Calculated properties

Crystal, Space group, Theory, Net magnetic moment [μB per atom]
cubic Rb₂UTcO₆, #225, r²SCAN+U, 0.00
orthorhombic MoReOs, #38, r²SCAN, 0.00
trirutile LiTaWO₆, -, HSE06, 0.00
triclinic RbMn₂(PO₄)₂, #2, r²SCAN, 0.00
Sr8YNi, R-3m, r²SCAN, 0.01
monoclinic Y(CO₃)(OH)·H₂O, #9, r²SCAN+rVV10, 0.00
rhombohedral Mg₃SiTe, #161, PBE, 0.00
LiMnSb, P4/nmm, r²SCAN, 0.00
LuAsO4, I41/a, r²SCAN, 0.00
TlBF4, I41/amd, r²SCAN+rVV10, 0.00
triclinic PtS₂Br₆, #2, r²SCAN+rVV10, 0.00
Th3SbO6, R3m, r²SCAN+rVV10, 0.00